compound & system & functional & remark & energy relative to the P3m1 structure [meV/atom] \\
\hline
2H-SiGe & - & PW91 & doubtful: it includes the strain energy of another functional's geometry & 17.85 \\
wurtzite SiC & starting from the wurtzite structure & WC & - & 4.28 \\
CuPt-ordered InGaSb$_2$ & - & MACE-MPA-0 (machine-learned potential) & - & -1.64 \\